Crystal & Space group & Theory & Remark & Average electron effective mass [mₑ] \\
\hline
Lu1 S4 Ta1 & P2/c, monoclinic & r2SCAN & - & 1.20 \\
N2 Na1 Ta1 & I-42d, tetragonal & PBEsol & - & 0.72 \\
Cl3 H3 S3 Ti1 Zr2 & Cm, monoclinic & optPBE-vdW & - & 1.85 \\
InAlO3 & R3m & LAK & - & 0.29 \\
HgCd3Se2Te2 & Cmm2 & GLLB-SC & - & 0.05 \\
ordered MgInI1.5Br0.5Cl & Fmmm, orthorhombic & PBEsol & - & 0.26 \\
B2 Ga1 N2 P1 & I-4m2, tetragonal & PBEsol & doubtful & 0.40 \\
C1 N2 Zn1 & I-4m2, tetragonal & r2SCAN & - & 0.64 \\
BaZnOSe & Cmcm & r2SCAN & - & 0.23 \\
In2 Se4 Sr1 & I422, tetragonal & optB88-vdW & - & 0.20 \\
Ge1 O5 Sc2 & Cmc21, orthorhombic & r2SCAN+rVV10 & - & 0.66 \\
Ga2 In1 Na1 S4 & I4/m, tetragonal & HISS & - & 0.52 \\
Br6 Rb1 V1 & C2/m, monoclinic & r2SCAN & doubtful & 2.01 \\
ordered ZnS0.2Te0.8 & R3m, rhombohedral & HSE06 & - & 0.18 \\
Ca1 Hf2 O6 Zn1 & Imm2, orthorhombic & PBEsol & - & 0.44 \\
LiScAuGa & F-43m & PBEsol & - & 0.91 \\